DFT results

[HSE06] Ag2GaBSe4 [I-4]: net magnetic moment = 0.00 μB per atom
[r2SCAN+rVV10] CsRbNi9In11 [P-3m1]: net magnetic moment = 0.00 μB per atom
[r2SCAN] VMo7Ge4Si12 [P4/mmm]: net magnetic moment = 0.00 μB per atom
[r2SCAN+U] nickel chromite [P4_32_12] (remark: the magnetic order is undecided): net magnetic moment = 0.14 μB per atom [observed: NiCr2O4 (spinel): saturation moment per atom 0.0471 μB (4.2 K, at 10 kOe)]
[r2SCAN+U] MgV3O4 [I4/mmm]: net magnetic moment = 0.00 μB per atom
[r2SCAN+rVV10] KLa4Te5 [R-3m]: net magnetic moment = 0.00 μB per atom
[r2SCAN] La3Ta3N8 [P4/mmm]: net magnetic moment = 0.00 μB per atom
[r2SCAN] Zr3Ge2AsSeS2 [P4/nmm]: net magnetic moment = 0.00 μB per atom
[r2SCAN] B2 ScRu: net magnetic moment = 0.00 μB per atom
[HSE06] CuHf3V8O24 [P-1] (remark: the magnetic order is undecided): net magnetic moment = 0.14 μB per atom
[r2SCAN+rVV10] Li3Ba3Sm2ScO9 [C222_1] (remark: 4f moments left out): net magnetic moment = 0.00 μB per atom
[r2SCAN] Y4Pt2N [P4/mmm]: net magnetic moment = 0.17 μB per atom
[r2SCAN] Cu2Si7O15 [P2_1]: net magnetic moment = 0.00 μB per atom
[r2SCAN] strontium pyrotantalate [Cmc2_1]: net magnetic moment = 0.00 μB per atom
[HSE06] LiAgGaAlO4 [Pc]: net magnetic moment = 0.00 μB per atom
[rev-vdW-DF2] Ti2Mo5Bi2 [I4/mmm]: net magnetic moment = 0.00 μB per atom
[r2SCAN] AgHgVO4 [P2_1/c]: net magnetic moment = 0.00 μB per atom
[vdW-DF-cx] BaSrIr [R-3m]: net magnetic moment = 0.00 μB per atom
[r2SCAN] Sn13Ge4 [Fd-3m]: net magnetic moment = 0.00 μB per atom
[HSE06] Pd6AsS [P21/m]: net magnetic moment = 0.00 μB per atom
[r2SCAN] Ti2Ta2AlC3 [P63/mmc]: net magnetic moment = 0.00 μB per atom
[r2SCAN] V6GeSi [Pm-3] (remark: the magnetic order is undecided): net magnetic moment = 0.17 μB per atom
[r2SCAN+rVV10] Bi11Te10Se4Cl6 [R-3m]: net magnetic moment = 0.00 μB per atom
[r2SCAN+U+rVV10] Co4Mn9O26 [P321] (remark: the magnetic order is undecided): net magnetic moment = 0.74 μB per atom